DFT-HSE06 predicts that Pb on Mg's site in MgO (Fm-3m) (with the pure elements as reservoirs) (remark: not checked against measurements) has a defect formation energy at mid-gap of 7.58 eV, a preferred defect charge q with the electron chemical potential at mid-gap of 0.00 e, a defect formation energy at the valence band maximum (q = +2) of 1.59 eV, a defect formation energy at the valence band maximum (q = +1) of 4.48 eV and a defect formation energy at the valence band maximum (q = 0) of 7.58 eV.
rev-vdW-DF2 with HSE06 band edges gives Al in an interstitial position in Hf1 O4 Zr1 (P21, #4) (an ordered alloy, with the pure elements as reservoirs) (remark: a lower state may be missing; not checked against measurements) a defect formation energy at mid-gap of 0.34 eV and a preferred defect charge q with the electron chemical potential at mid-gap of 3 e.